{"compound": "trigonal YScSe2", "space_group": "No. 164", "system": "neutral Sc-on-Y antisite, 36-atom cell, from the pure elements", "method": "DFT-r2SCAN", "energy of formation [eV]": 0.40}
{"compound": "(11-20)-oriented trigonal HgSnSe surface", "space_group": "No. 156", "system": "10.3 Å film", "method": "rSCAN", "remark": "doubtful: it includes the strain energy of another functional's geometry", "surface energy [J/m^2]": 0.17}
{"compound": "trigonal Ti3Cu4Al2", "space_group": "No. 164", "method": "DFT-PBEsol", "elastic constant C13 [GPa]": 69.02, "elastic constant C33 [GPa]": 291.6, "elastic constant C44 [GPa]": 47.54, "largest atomic spin magnetic moment [μB]": 0.487, "ν (Hill average)": 0.313, "polycrystalline P-wave velocity [km/s]": 6.037}
{"compound": "rhombohedral GaS (gallium(II) sulfide)", "space_group": "No. 166", "system": "Fe-on-Ga substitution, 1 in 14", "method": "rVV10", "net spin magnetisation per cell [μB]": 3.074, "largest atomic spin magnetic moment [μB]": 2.670}
{"compound": "(11-20)-oriented rhombohedral AlBiS2 surface", "space_group": "No. 166", "system": "8.7 Å film", "method": "r2SCAN+SOC", "remark": "doubtful: it includes the strain energy of another functional's geometry", "surface energy [J/m^2]": 0.50}
{"compound": "Cd3ZnSe4", "space_group": "Pm", "system": "neutral Cd vacancy (site 3 of 3), 32-atom cell, from the pure elements", "method": "r2SCAN+D4", "remark": "doubtful: it includes the strain energy of another functional's geometry", "energy of formation [eV]": 3.85}
{"compound": "tetragonal Ta3Mo5", "space_group": "No. 107", "system": "neutral Mo-on-Ta antisite (next to 10 Mo and 4 Ta), 32-atom cell, Mo-rich", "method": "DFT-HSE06", "remark": "doubtful: it includes the strain energy of another functional's geometry", "energy of formation [eV]": -0.40}
{"compound": "rhombohedral Sn2HfSiO6", "space_group": "No. 146", "system": "nanosheet, 4 layers", "method": "DFT-HSE06", "remark": "doubtful", "electron affinity χ [eV]": 2.06}
{"compound": "(100)-oriented orthorhombic Sr2Cu3O5 surface", "space_group": "No. 65", "system": "3.9 Å film", "method": "HISS", "workfunction [eV]": 4.48}
{"compound": "tetragonal CsMg4Bi3", "space_group": "No. 123", "system": "neutral vacancy on the Bi sublattice (4-fold site), 32-atom cell", "method": "r2SCAN+rVV10", "net spin magnetisation per cell [μB]": 1, "largest atomic spin magnetic moment [μB]": 0.062}
{"compound": "NaBC", "space_group": "P-6m2", "system": "Ga substituting for B, 1 in 12", "method": "DFT (LDA)", "theoretical gap between the highest occupied and lowest unoccupied levels [eV]": 0.125}
{"compound": "(11-20)-oriented trigonal MgPbSnS3 surface", "space_group": "No. 156", "system": "4.0 Å film", "method": "DFT-HSE06", "theoretical smallest direct gap [eV]": 3.143}
{"compound": "(11-20)-oriented hexagonal Ru2Co surface", "space_group": "No. 187", "system": "5.3 Å film", "method": "DFT-PBEsol", "theoretical bandgap [eV]": 0.00}
{"compound": "In3GaV4O16", "space_group": "C2", "method": "PBEsol+U", "theoretical bandgap [eV]": 2.02}
{"compound": "(100)-oriented tetragonal Mg4CuZn surface", "space_group": "No. 97", "system": "6.5 Å film", "method": "optB88-vdW", "remark": "doubtful", "D(E) averaged from about 0.2 eV below to about 0.2 eV above EF [states/eV per atom]": 0.402}
{"compound": "trigonal Ru3Rh2Co5", "space_group": "No. 156", "system": "Fe-on-Ru substitution (site 3 of 3), 16.7% Fe", "method": "DFT-r2SCAN", "cell length a [Å]": 2.620, "lattice constant c [Å]": 20.67, "doped-site bond distance d_avg, averaged over the 12 nearest neighbours [Å]": 2.605, "volumetric strain based on volume per atom [%]": -0.454}